Computed values

compound; case; functional; remark; result
beta-Si₃N₄ (0001) surface, 6.0 NH₂/nm² + 6.0 NH/nm²; "reaction N-HfCl3* + N2H4 → N-HfCl2(NHNH2)* + HCl (co-reactant's ligand exchange; following N-H* + HfCl4 → N-HfCl3* + HCl; the grafted Hf is bonded to one N and three NH2 of the surface), 1.50 nm² slab cell"; transition-state theory on ωB97M-V//r²SCAN+rVV10; "r2SCAN+rVV10 missed its lab check on barriers; a higher saddle may lie on the way; the products lie above the transition state; this method's largest rise lies between other states"; "log10 of the rate constant of crossing the barrier in s⁻¹ (from an intermediate, 100 °C) -5.0; log10 of the rate constant of crossing the barrier in s⁻¹ (from an intermediate, 200 °C) -1.3"
hydroxylated α-Al2O3(0001), with 15.3 bridging OH per nm²; "reaction O-H* + O-Si(OH)3* → (O)2Si(OH)2* + H2O (condensation; following O-H* + SiCl4 → O-SiCl3* + HCl and then O-SiCl3* + H2O → O-SiCl2(OH)* + HCl and then O-SiCl2(OH)* + H2O → O-SiCl(OH)2* + HCl and then O-SiCl(OH)2* + H2O → O-Si(OH)3* + HCl; the grafted Si is bonded to one O of the surface), 1.37 nm² cell"; transition-state theory on HSE06-D3(BJ)//r²SCAN+rVV10; not checked against measurements; "log10 of the rate constant of crossing the barrier in s⁻¹ (100 °C) -4.4; log10 of the rate constant of crossing the barrier in s⁻¹ (200 °C) -0.7; log10 of the rate constant of crossing the barrier in s⁻¹ (300 °C) 1.7; log10 of the rate constant of crossing the barrier in s⁻¹ (400 °C) 3.4"
hydroxylated MgO(111), with 13.1 bridging OH per nm²; reaction O-H* + SiH3(NiPr2) → O-SiH3* + HNiPr2 (first ligand exchange), 0.91 nm² cell; transition-state theory on HSE06-D3(BJ)//r²SCAN+rVV10; "r2SCAN+rVV10 missed its lab check on barriers; a higher saddle may lie on the way; a lower path may exist"; "log10 of the rate constant of crossing the barrier in s⁻¹ (from the adsorbed state, 100 °C) 2.2; log10 of the rate constant of crossing the barrier in s⁻¹ (from the adsorbed state, 200 °C) 4.1; log10 of the rate constant of crossing the barrier in s⁻¹ (from the adsorbed state, 300 °C) 5.3; log10 of the rate constant of crossing the barrier in s⁻¹ (from the adsorbed state, 400 °C) 6.2"
amorphous SiO₂ with 4.1×10¹⁴ OH/cm²; "reaction O-H* + O-AlBr2* → (O)2AlBr* + HBr (later ligand exchange; following O-H* + AlBr3 → O-AlBr2* + HBr; the grafted Al is bonded to one O and one OH of the surface), 1.45 nm² slab cell"; transition-state theory on ωB97M-V//r²SCAN+rVV10 with a CCSD(T) cluster correction; "r2SCAN+rVV10 missed its lab check on barriers; one patch of a glass that a learned potential made; the products lie above the transition state"; "log10 of the rate constant of crossing the barrier in s⁻¹ (100 °C) -3.6; log10 of the rate constant of crossing the barrier in s⁻¹ (200 °C) 0.0; log10 of the rate constant of crossing the barrier in s⁻¹ (300 °C) 2.4; log10 of the rate constant of crossing the barrier in s⁻¹ (400 °C) 4.0"
clean (1̄11)-oriented slab of monoclinic HfO₂; ligand transfer O* + SOF2 → O-SOF* + F*, which hands F to a top Hf atom (originally bonded to 6 O), lateral cell area of 1.31 nm²; transition-state theory on HSE06-D3(BJ)//r²SCAN+rVV10; not checked against measurements; "log10 of the rate constant of crossing the barrier in s⁻¹ (from the adsorbed state, 150 °C) 11.9; log10 of the rate constant of crossing the barrier in s⁻¹ (from the adsorbed state, 250 °C) 12.1; log10 of the rate constant of crossing the barrier in s⁻¹ (from the adsorbed state, 350 °C) 12.1"
La₂O₃ (0001) (hexagonal, hydroxylated, 10.0 OH/nm²); reaction O-H* + AlEt3 → O-AlEt2* + C2H6 (first ligand exchange), 1.20 nm² slab cell; transition-state theory on ωB97M-V//r²SCAN+rVV10; r2SCAN+rVV10 missed its lab check on barriers; "log10 of the rate constant of crossing the barrier in s⁻¹ (from the adsorbed state, 100 °C) 4.3; log10 of the rate constant of crossing the barrier in s⁻¹ (from the adsorbed state, 200 °C) 6.0; log10 of the rate constant of crossing the barrier in s⁻¹ (from the adsorbed state, 300 °C) 7.0; log10 of the rate constant of crossing the barrier in s⁻¹ (from the adsorbed state, 400 °C) 7.8"
hydroxylated anatase TiO2(001), with 4.7 terminal OH per nm²; "reaction O-H* + O-Ti(OEt)3* → (O)2Ti(OEt)2* + EtOH (later ligand exchange; following O-H* + Ti(OEt)4 → O-Ti(OEt)3* + EtOH; the grafted Ti is bonded to one O and one OH of the surface), 1.28 nm² cell"; transition-state theory on HSE06-D3(BJ)//r²SCAN+rVV10; "r2SCAN+rVV10 missed its lab check on barriers; a higher saddle may lie on the way; a lower path may exist; the products lie above the transition state"; "log10 of the rate constant of crossing the barrier in s⁻¹ (100 °C) 5.7; log10 of the rate constant of crossing the barrier in s⁻¹ (200 °C) 7.4; log10 of the rate constant of crossing the barrier in s⁻¹ (300 °C) 8.5; log10 of the rate constant of crossing the barrier in s⁻¹ (400 °C) 9.3"
otherwise bare AlAs(110); "reaction Al(CH3)2* → AlCH3* + CH3* (decomposition of an adsorbed fragment; the group's CH3 moves to a surface Al atom that is bonded to its site, and its Al atom bonds to a surface As atom that is two bonds from its site) at two bonded surface atoms (Al-CH3 and As-Al(CH3)2), 1.36 nm² slab cell"; transition-state theory on r²SCAN+rVV10; "this method missed its lab check on barriers; the surface rearranged as it relaxed"; "log10 of the rate constant of crossing the barrier in s⁻¹ (from the start of the path, 400 °C) 10.4; log10 of the rate constant of crossing the barrier in s⁻¹ (from the start of the path, 550 °C) 10.9; log10 of the rate constant of crossing the barrier in s⁻¹ (from the start of the path, 700 °C) 11.2"
amorphous Ta₂O₅ with 4.7×10¹⁴ OH/cm²; "reaction O-H* + O-AlCl2* → (O)2AlCl* + HCl (later ligand exchange; following O-H* + AlCl3 → O-AlCl2* + HCl; the grafted Al is bonded to one O and two OH of the surface), 1.27 nm² slab cell"; transition-state theory on ωB97M-V//r²SCAN+rVV10; "r2SCAN+rVV10 missed its lab check on barriers; one patch of a glass that a learned potential made; the products lie above the transition state"; "log10 of the rate constant of crossing the barrier in s⁻¹ (100 °C) -1.3; log10 of the rate constant of crossing the barrier in s⁻¹ (200 °C) 1.7; log10 of the rate constant of crossing the barrier in s⁻¹ (300 °C) 3.7; log10 of the rate constant of crossing the barrier in s⁻¹ (400 °C) 5.1"
otherwise bare InP(110); "reaction SH* → S* + H* (decomposition of an adsorbed fragment; the group's H moves to a surface P atom that is three or more bonds from its site, and its S atom bonds to a surface In atom that is two bonds from its site) at two bonded surface atoms (In-SH and P-H), 1.47 nm² slab cell"; transition-state theory on r²SCAN+rVV10; this method missed its lab check on barriers; "log10 of the rate constant of crossing the barrier in s⁻¹ (from the start of the path, 400 °C) 8.0; log10 of the rate constant of crossing the barrier in s⁻¹ (from the start of the path, 550 °C) 8.7; log10 of the rate constant of crossing the barrier in s⁻¹ (from the start of the path, 700 °C) 9.1"
clean adatom-covered Ge(111)-(2×2) surface; "reaction SnCl4(g) → SnCl3* + Cl* (dissociative adsorption; SnCl3 goes to the Ge rest atom and Cl to the Ge adatom) at an adatom and the nearest rest atom (bare Ge and bare Ge), 1.66 nm² slab cell"; transition-state theory on HSE06-D3(BJ)//r²SCAN+rVV10; r2SCAN+rVV10 missed its lab check on barriers; "log10 of the rate constant of crossing the barrier in s⁻¹ (from the adsorbed state, 300 °C) 11.7; log10 of the rate constant of crossing the barrier in s⁻¹ (from the adsorbed state, 400 °C) 11.8; log10 of the rate constant of crossing the barrier in s⁻¹ (from the adsorbed state, 500 °C) 11.8"
(2×1)-reconstructed Si(100) surface with one NH₂/H pair on every dimer and all NH₂ on the same side of the row; etch step (*Si)2(*SiH)Si(NH2) + HF(g) + HF(g) → (*Si)2SiF(NH2) + *SiH2 + HF(g) (HF breaking the Si-Si dimer bond, with a second HF as the proton's relay), periodic slab with a lateral area of 1.18 nm²; transition-state theory on r²SCAN+rVV10; "this method missed its lab check on barriers; a higher saddle may lie on the way; the relay never takes the proton"; "log10 of the rate constant of crossing the barrier in s⁻¹ (from the adsorbed state, 25 °C) -16.0; log10 of the rate constant of crossing the barrier in s⁻¹ (from the adsorbed state, 250 °C) -2.9; log10 of the rate constant of crossing the barrier in s⁻¹ (from the adsorbed state, 600 °C) 4.3"
otherwise clean GaAs(001)-β2(2×4); "reaction Al(CH3)2* → AlCH3* + CH3* (decomposition of an adsorbed fragment; the group's CH3 moves to a surface Ga atom that is two bonds from its site, and its Al atom bonds to a surface As atom that is bonded to its site) at a threefold atom at the trench's edge and the dimer atom that it bears (Ga-CH3 and As-Al(CH3)2), 2.55 nm² cell"; transition-state theory on RPBE//r²SCAN+rVV10; "r2SCAN+rVV10 missed its lab check on barriers; the surface rearranged as it relaxed"; "log10 of the rate constant of crossing the barrier in s⁻¹ (400 °C) 3.1; log10 of the rate constant of crossing the barrier in s⁻¹ (550 °C) 4.8; log10 of the rate constant of crossing the barrier in s⁻¹ (700 °C) 5.9"
diamond(110) that is otherwise H-covered; "reaction CH3* → CH2* + H* (decomposition of an adsorbed fragment; the group's H moves to a surface C atom that is bonded to its site) at two bonded surface atoms (C-CH3 and bare C), periodic cell with a 1.07 nm² cross section"; transition-state theory on RPBE//r²SCAN+rVV10; r2SCAN+rVV10 missed its lab check on barriers; "log10 of the rate constant of crossing the barrier in s⁻¹ (700 °C) 5.2; log10 of the rate constant of crossing the barrier in s⁻¹ (900 °C) 6.6; log10 of the rate constant of crossing the barrier in s⁻¹ (1100 °C) 7.6"
bare Au(111); reaction N2H4 → NH2* + NH2* (dissociative adsorption), 1.16 nm² cell; transition-state theory on rev-vdW-DF2//r²SCAN+rVV10; r2SCAN+rVV10 missed its lab check on barriers; "log10 of the rate constant of crossing the barrier in s⁻¹ (from the adsorbed state, 300 °C) 1.3; log10 of the rate constant of crossing the barrier in s⁻¹ (from the adsorbed state, 400 °C) 3.0"
GaP(110), otherwise clean; reaction C2H5* + H* → C2H6(g) (recombinative desorption) at two bonded surface atoms (Ga-C2H5 and P-H), periodic cell with a 1.25 nm² cross section; transition-state theory on rev-vdW-DF2//r²SCAN+rVV10; "r2SCAN+rVV10 missed its lab check on barriers; a higher saddle may lie on the way"; "log10 of the rate constant of crossing the barrier in s⁻¹ (400 °C) 0.5; log10 of the rate constant of crossing the barrier in s⁻¹ (550 °C) 2.7; log10 of the rate constant of crossing the barrier in s⁻¹ (700 °C) 4.2"
clean AlN(0001)-2×2 with Al adatoms; "reaction N2H4(g) → NH2* + NH2* (dissociative adsorption; NH2 goes to the Al adatom and NH2 to the Al rest atom) at an adatom and the nearest rest atom (bare Al and bare Al), 1.00 nm² cell"; transition-state theory on RPBE//r²SCAN+rVV10; "r2SCAN+rVV10 missed its lab check on barriers; an electron probably moves on adsorption; the surface has already gained unpaired spins"; "log10 of the rate constant of crossing the barrier in s⁻¹ (from the adsorbed state, 1100 °C) 12.1; log10 of the rate constant of crossing the barrier in s⁻¹ (from the adsorbed state, 1350 °C) 12.4; log10 of the rate constant of crossing the barrier in s⁻¹ (from the adsorbed state, 1600 °C) 12.5"
clean InSb (110); "reaction Zn(C2H5)2(g) → ZnC2H5* + C2H5* (dissociative adsorption; ZnC2H5 goes to the Sb atom and C2H5 to the In atom) at two bonded surface atoms (bare In and bare Sb), 1.80 nm² slab cell"; transition-state theory on HSE06-D3(BJ)//r²SCAN+rVV10; r2SCAN+rVV10 missed its lab check on barriers; "log10 of the rate constant of crossing the barrier in s⁻¹ (from the adsorbed state, 300 °C) 7.6; log10 of the rate constant of crossing the barrier in s⁻¹ (from the adsorbed state, 400 °C) 8.3; log10 of the rate constant of crossing the barrier in s⁻¹ (from the adsorbed state, 500 °C) 8.8"
bare Cu2O(111); reaction ZnEt2 → ZnEt* + Et* (dissociative adsorption), periodic cell with a 1.24 nm² cross section; transition-state theory on HSE06-D3(BJ)//r²SCAN+rVV10; "r2SCAN+rVV10 missed its lab check on barriers; the reference surface relaxed to a lower form"; "log10 of the rate constant of crossing the barrier in s⁻¹ (from the adsorbed state, 100 °C) 8.8; log10 of the rate constant of crossing the barrier in s⁻¹ (from the adsorbed state, 200 °C) 9.9; log10 of the rate constant of crossing the barrier in s⁻¹ (from the adsorbed state, 300 °C) 10.5; log10 of the rate constant of crossing the barrier in s⁻¹ (from the adsorbed state, 400 °C) 11.0"
bare ZrO₂(1̄11) (monoclinic); reaction AlMe2(OiPr) → AlMe(OiPr)* + Me* (dissociative adsorption), periodic cell with a 1.33 nm² cross section; transition-state theory on HSE06-D3(BJ)//r²SCAN+rVV10; r2SCAN+rVV10 missed its lab check on barriers; "log10 of the rate constant of crossing the barrier in s⁻¹ (from the adsorbed state, 100 °C) 4.6; log10 of the rate constant of crossing the barrier in s⁻¹ (from the adsorbed state, 200 °C) 6.3; log10 of the rate constant of crossing the barrier in s⁻¹ (from the adsorbed state, 300 °C) 7.4; log10 of the rate constant of crossing the barrier in s⁻¹ (from the adsorbed state, 400 °C) 8.2"
otherwise clean Ge(111)-2×2 with adatoms; reaction F* + H* → HF(g) (recombinative desorption) at an adatom and the nearest rest atom (Ge-F and Sn-H), 1.66 nm² cell; transition-state theory on r²SCAN+rVV10; this method missed its lab check on barriers; "log10 of the rate constant of crossing the barrier in s⁻¹ (300 °C) 3.1; log10 of the rate constant of crossing the barrier in s⁻¹ (400 °C) 4.6; log10 of the rate constant of crossing the barrier in s⁻¹ (500 °C) 5.7"
otherwise bare Ge(001)-2×1 with one P atom paired with the first atom in its dimer; reaction Cl* + H* → HCl(g) (recombinative desorption) at neighbouring atoms of two dimers in one row (Ge-Cl and Ge-H), 2.56 nm² slab cell; transition-state theory on rev-vdW-DF2//r²SCAN+rVV10; "r2SCAN+rVV10 missed its lab check on barriers; the products lie above the transition state"; "log10 of the rate constant of crossing the barrier in s⁻¹ (300 °C) 0.3; log10 of the rate constant of crossing the barrier in s⁻¹ (400 °C) 2.3; log10 of the rate constant of crossing the barrier in s⁻¹ (500 °C) 3.8"
bare Cu(111); reaction Ni(CO)4 → Ni(CO)3* + CO* (dissociative adsorption), 0.88 nm² cell; transition-state theory on r²SCAN+rVV10; this method missed its lab check on barriers; "log10 of the rate constant of crossing the barrier in s⁻¹ (from the adsorbed state, 100 °C) 11.8; log10 of the rate constant of crossing the barrier in s⁻¹ (from the adsorbed state, 200 °C) 12.0; log10 of the rate constant of crossing the barrier in s⁻¹ (from the adsorbed state, 300 °C) 12.1; log10 of the rate constant of crossing the barrier in s⁻¹ (from the adsorbed state, 400 °C) 12.2"
LaF₃(0001) surface; "ligand transfer F* + BCl3 → Cl* + BFCl2, which hands Cl to a top La atom (originally bonded to 9 F; already with 2 Cl in place of as many F), lateral cell area of 1.33 nm²"; transition-state theory on ωB97M-V//r²SCAN+rVV10; "r2SCAN+rVV10 missed its lab check on barriers; other bonds change too; the products lie above the transition state; the saddle may be that of another motion"; "log10 of the rate constant of crossing the barrier in s⁻¹ (from the adsorbed state, 150 °C) 8.9; log10 of the rate constant of crossing the barrier in s⁻¹ (from the adsorbed state, 250 °C) 9.5; log10 of the rate constant of crossing the barrier in s⁻¹ (from the adsorbed state, 350 °C) 10.0"
H-covered Si₀.₅Ge₀.₅(100) surface (2×1, 1 H on each dimer atom); "etch step (*Ge)GeH3 + *Ge-H → *Ge + *Ge + GeH4(g) (GeH4 leaving, with a neighbour's H; once the site has reacted with 2 H2), periodic slab with a lateral area of 1.22 nm²"; transition-state theory on RPBE//r²SCAN+rVV10; "r2SCAN+rVV10 missed its lab check on barriers; one random arrangement of the alloy"; "log10 of the rate constant of crossing the barrier in s⁻¹ (25 °C) -8.6; log10 of the rate constant of crossing the barrier in s⁻¹ (250 °C) 1.0; log10 of the rate constant of crossing the barrier in s⁻¹ (600 °C) 6.1"
CdF₂(111) surface; ligand transfer F* + TiCl4 → Cl* + TiFCl3, which hands Cl to a top Cd atom (originally bonded to 7 F), lateral cell area of 1.50 nm²; transition-state theory on rev-vdW-DF2//r²SCAN+rVV10; "r2SCAN+rVV10 missed its lab check on barriers; a higher saddle may lie on the way"; "log10 of the rate constant of crossing the barrier in s⁻¹ (from the adsorbed state, 150 °C) 7.2; log10 of the rate constant of crossing the barrier in s⁻¹ (from the adsorbed state, 250 °C) 8.3; log10 of the rate constant of crossing the barrier in s⁻¹ (from the adsorbed state, 350 °C) 9.1"
clean In₂O₃(111) slab with the bixbyite structure; ligand transfer O* + COF2 → O-COF* + F*, which hands F to a top In atom (originally bonded to 5 O), lateral cell area of 1.78 nm²; transition-state theory on ωB97M-V//r²SCAN+rVV10; "not checked against measurements; a barrierless path may exist; a higher saddle may lie on the way; the saddle covers only a later part of the step"; "log10 of the rate constant of crossing the barrier in s⁻¹ (from the adsorbed state, 150 °C) 11.6; log10 of the rate constant of crossing the barrier in s⁻¹ (from the adsorbed state, 250 °C) 11.9; log10 of the rate constant of crossing the barrier in s⁻¹ (from the adsorbed state, 350 °C) 12.0"
amorphous Si2N2O with 1.7 NH2, 3.4 OH and 3.4 NH per nm²; etch step (*N)(*O)2SiF + HCl(g) → (*N)(*O)SiClF + *OH (HCl breaking the Si-O back bond), at the Si that starts bonded to F at 1.59, O at 1.62, O at 1.62 and N at 1.70 Å, whose 1.62 Å bond breaks, 1.18 nm² cell; transition-state theory on r²SCAN+rVV10; "this method missed its lab check on barriers; a proton is already shared or passed in the adsorbed state; its edge-sharing tetrahedra may be unusually reactive; one patch of a glass that a learned potential made; one site of one small amorphous model; the surface is metastable, as it has a lower form"; "log10 of the rate constant of crossing the barrier in s⁻¹ (from the adsorbed state, 25 °C) -8.5; log10 of the rate constant of crossing the barrier in s⁻¹ (from the adsorbed state, 250 °C) 0.6; log10 of the rate constant of crossing the barrier in s⁻¹ (from the adsorbed state, 600 °C) 5.5"
H-terminated InN(0001̄); reaction SiH2(g) + H* → SiH3* (insertion in a surface bond) at a surface N atom, H adatoms at 0.75 per surface atom, 1.30 nm² cell; transition-state theory on rev-vdW-DF2//r²SCAN+rVV10; "not checked against measurements; a higher saddle may lie on the way; a lower path may exist"; "log10 of the rate constant of crossing the barrier in s⁻¹ (from the adsorbed state, 400 °C) -11.4; log10 of the rate constant of crossing the barrier in s⁻¹ (from the adsorbed state, 550 °C) -6.8; log10 of the rate constant of crossing the barrier in s⁻¹ (from the adsorbed state, 700 °C) -3.7"
α-AlF₃(112̄0); ligand transfer F* + AlCl(CH3)2 → Cl* + AlF(CH3)2, which hands Cl to a top Al atom (originally bonded to 5 F), lateral cell area of 1.39 nm²; transition-state theory on rev-vdW-DF2//r²SCAN+rVV10; "r2SCAN+rVV10 missed its lab check on barriers; a higher saddle may lie on the way; a lower path may exist; the products lie above the transition state"; "log10 of the rate constant of crossing the barrier in s⁻¹ (from the adsorbed state, 150 °C) 10.0; log10 of the rate constant of crossing the barrier in s⁻¹ (from the adsorbed state, 250 °C) 10.5; log10 of the rate constant of crossing the barrier in s⁻¹ (from the adsorbed state, 350 °C) 10.7"